First-principles data

Mg₄BaGe₃ (space group P4/mmm, tetragonal) / r²SCAN / energy of formation: -0.49 eV per atom
ilmenite SnMgO₃ / r²SCAN / energy of formation: -2.31 eV per atom
CuBaSiTe₃ (space group Pc, monoclinic) / r²SCAN / energy of formation: -0.80 eV per atom
PdCdO₂ (space group Pmna, orthorhombic) / r²SCAN / energy of formation: -0.87 eV per atom